Simulation summary

1. Ba3SiS5 (space group Pnma, #62), (010) surface plane, terminated by Ba over S, from the bulk band edges: r2SCAN+rVV10 electron affinity 0.22 eV
2. CuBiCaS3 (space group P21/m, #11), (10-1) surface plane, terminated by Ca over S: r²SCAN tensile surface stress averaged over directions -0.8 N/m
3. SiTe2 (silicon ditelluride) (space group I-42d, #122), (110) surface plane, terminated by SiTe2 over SiTe2, from the bulk band edges: r2SCAN+rVV10 electron affinity 4.49 eV
4. Ca8AsP3I4 (space group R-3m, #166), C-for-As substitution: HSE transition level above valence band (+1/0) 0.41 eV, transition level below conduction band (+1/0) 1.85 eV, transition level above valence band (0/-1) 1.11 eV, transition level below conduction band (0/-1) 1.16 eV